Computed values

[HSE06] delafossite YCuO₂ (R3̄m), ε_biax = +1% in the (0001) plane: perpendicular strain ε⊥ along the (0001) normal = -0.599 %